Task: estimate the DFT-r2SCAN result for Ca$_3$Ge$_3$Si (C2/m, monoclinic).
Answer: V$_{zz}$(Si) -2.54 ×10²¹ V/m² and asymmetry parameter of the electric field gradient at Si 0.26

Task: estimate the DFT-r2SCAN result for Pd$_4$Sr$_2$GeP$_3$ (P-4m2, tetragonal).
Answer: worst-axis resistivity scaling figure of merit ρ$_0$ × λ 21.0 ×10⁻¹⁶ Ω m²

Q: What does r²SCAN+rVV10 give for SiSe$_2$ (Cmc2$_1$, orthorhombic)?
A: The hole density-of-states effective mass is 2.4 m_0, the effective density of states in the valence band at 300 K is 9.1e+19 cm⁻³ and the VB1–VB2 splitting is 0.29 eV.

Q: What does DFT-r2SCAN give for PdCoTiZr (P4mm, tetragonal)?
A: The hyperbolic bandwidth is 0.00 eV and the avg. Im ε$_{inter}$ for λ from 800 to 2500 nm is 43.

Task: estimate the DFT-r2SCAN result for La8Sn2Si (C2/m).
Answer: La–Si nearest-neighbor distance 3.02 Å and La–Sn nearest-neighbor distance 3.35 Å

Task: estimate the DFT-r2SCAN result for the Mössbauer signal from 121Sb nuclei in Pt$_6$Ca$_2$Sb (C2/m, monoclinic).
Answer: Sb isomer shift relative to InSb 2.99 mm/s, Sb quadrupole coupling constant 4.39 mm/s, V$_{zz}$(Sb) -10.0 ×10²¹ V/m² and asymmetry parameter of the electric field gradient at Sb 0.29

Q: What does DFT-r2SCAN give for AgCsF$_5$ (Immm, orthorhombic)?
A: The DOS effective mass m$_d$* of the conduction band is 2.5 m_0, the effective density of states in the conduction band at 300 K is 9.8e+19 cm⁻³, the separation between the lowest conduction band and the next one of the same spin is 1.20 eV, the effective mass of holes is 0.13 m_0, the hole density-of-states effective mass is 2.4 m_0 and the effective density of states in the valence band at 300 K is 9.2e+19 cm⁻³.

Task: estimate the DFT-r2SCAN result for Ga$_2$Pt$_9$W (P4/mmm, tetragonal).
Answer: optical reflectivity R at 450 nm 62 %, optical reflectivity R at 550 nm 63 %, optical reflectivity R at 633 nm 60 % and optical reflectivity R at 650 nm 60 %